We ran AMSET (on r2SCAN's bands) on Zn15Cd16PbSe32 (space group #119) (light: sun, lifetime: 1, gap: HSE06, bands: semilocal) and found that its electron mobility in the cell is 238.2 cm2/V·s and its hole mobility μp in the solar cell is 2.9 cm2/V·s.
When Ga2Sr3As4 (space group #15) (light: sun, lifetime: 1, gap: HSE06, bands: semilocal) is calculated with AMSET (on r2SCAN's bands), the electron mobility in the cell is 70.1 cm2/V·s and the hole mobility μp in the solar cell is 77.6 cm2/V·s.
We ran AMSET (on r2SCAN's bands) on PtRb2Te2 (space group #71) (light: sun, lifetime: 1, gap: HSE06, bands: semilocal) and found that its electron mobility in the cell is 23.8 cm2/V·s and its hole mobility μp in the solar cell is 4.1 cm2/V·s.